Calculated properties

HSE06, of the electrons alone, at long wavelengths run on NiSnO3 (R-3) finished: refractive index = 2.042, birefringence = 0.033
the study of adsorption in HSE06+D4 (starting from r2SCAN+rVV10's structures) run on Li2MgCdP2 (P-4m2), (100) facet finished: adsorption energy of CO by HSE06+D4 = -0.41 eV
r²SCAN run on ErMnSi (Pnma), (001) facet finished: surface energy = 1.66 J/m2
DD-r2SCANH with spin-orbit coupling run on Ag2InGaTe2Se2 (C2) finished: excess of the least direct gap over the band gap by DD-r2SCANH = 0.00 eV
r²SCAN run on Sc2Cu3Si (P63/mmc) finished: shear modulus = 76 GPa, Young's modulus = 189 GPa
r2SCAN+rVV10 run on NiTe (R-3m) finished: net moment = 0.00 μB/atom
r²SCAN run on TiBe8Sn7As16 (I-4), (105) facet finished: surface energy = 0.90 J/m2
r²SCAN run on CaNi3 (R-3m) finished: energy of the cheapest swap of two unlike atoms = 2.50 eV
r²SCAN run on ZnInAlO4 (Cmcm) finished: shear modulus = 70 GPa, Young's modulus = 185 GPa
r²SCAN run on Cd4ZnTe5 (I-4), elements: metals finished: energy of the cheapest swap of two unlike atoms = 0.05 eV
r²SCAN run on UTi3Tc4 (Pmmm), (101) facet finished: work function = 3.58 eV
r2SCAN+U run on Ba16Mn7SnO32 (C2/m) finished: bulk modulus = 106 GPa
r²SCAN run on CePt2Au3 (Imm2), (110) facet finished: surface energy = 1.30 J/m2
r²SCAN run on V5Mn6Ga (Immm), (011) facet finished: surface energy = 2.13 J/m2
r²SCAN run on Y3Zn3Al2 (Cmcm) finished: shear modulus = 42 GPa, Young's modulus = 105 GPa
r²SCAN run on La3SiCl3 (I4132), (310) facet finished: work function = 2.42 eV
r²SCAN run on Rb2ZrTe3O12 (R-3m) finished: net moment = 0.00 μB/atom
r2SCAN+U run on Lu2Mo4O15 (P21/c) finished: capacity on filling it with Li = 54 mAh/g
RPBE run on Cu5Si (P-62m) finished: adsorption energy of H by RPBE = -0.256 eV
r²SCAN run on Hf3PN (Cmcm) finished: density = 12.56 g/cm³, energy above competing phases = -33 meV/atom, cohesive energy = 6.92 eV/atom, states at Fermi level = 0.26 per eV per atom
r2SCAN, over all directions run on Tl2ZrO3 (P21/m) finished: mean electron mass = 0.31 m_e
r2SCAN+rVV10 run on CsCeCdTe3 (Cmcm) finished: volume = 38.8 Å³/atom
HSE run on MgZr2O5 (Cmcm) finished: least vertical distance from the electrons' band to the next, near its edge, in HSE06, up to 5 eV = 0.00 eV
r²SCAN run on Fe7Ni3 (P4/mmm), (001) surface finished: surface energy = 2.51 J/m2
r2SCANh run on Na3SbTe3 (P213) finished: calculated least direct gap = 2.33 eV, calculated band gap with spin-orbit coupling = 2.10 eV, density = 4.25 g/cm³, energy above competing phases = 3 meV/atom
r²SCAN run on CoAl31O48 (R3) finished: volume = 8.5 Å³/atom
HSE run on Ba3Ta6Si4O26 (P-62m) finished: net moment = 0.00 μB/atom
r²SCAN run on YZr3Ir2 (Pmc21) finished: density = 9.67 g/cm³, energy above competing phases = 19 meV/atom, cohesive energy = 6.68 eV/atom, states at Fermi level = 0.85 per eV per atom
r²SCAN run on Y2Cd (I4/mmm) finished: energy of formation = -0.25 eV/atom
r²SCAN run on Cu2InGaS4 (I-42m) finished: bulk modulus = 80 GPa
r2SCAN, against HSE06's band edges run on Al2SiTe (I-42d), Cd_Al finished: defect's acceptor level, above the valence-band top = 0.24 eV, defect's deepest level, from the nearer band edge = 0.24 eV
r²SCAN run on CrB-type ZrAl (Cmcm), (111) facet finished: surface energy = 1.73 J/m2